Computed values

InGaZnO4 (amorphous, quench rate = 270 K/ps), Zn atom (bonded to 4 O; 2.01 Å from the defect) at an O vacancy (charge +2; the missing O was bonded to 1 In, 1 Ga and 1 Zn; nearest metals In at 1.9 Å, Zn at 2.0 Å, Ga at 2.5 Å, Ga at 3.1 Å and Ga at 3.3 Å)
functional: r2SCAN
remark: not checked against measurements; a learned potential made the glass; without the cell's charged background, about 0.2 eV higher per unit of positive charge; with the core hole its sign may differ
initial-state ΔBE(Zn 1s) vs. the Zn mean in the defect-free film: 0.45 eV
initial-state Zn 1s core-level shift (CLS) from the same atom's binding energy in the pristine structure: 0.69 eV

Sb_4 adsorbed on a 2D h-BN monolayer, lowest-energy 3D or upright configuration
functional: r2SCAN+rVV10
closest Sb···Sb contact within the cluster: 2.82 Å
d_min(N_surf): 3.63 Å
overall charge state of the cluster from Bader charge analysis: 0.04 e
total Hirshfeld spin moment of the cluster: 0.0 μ_B
energy to detach the cluster from the support with its shape held frozen (positive if bound): 0.49 eV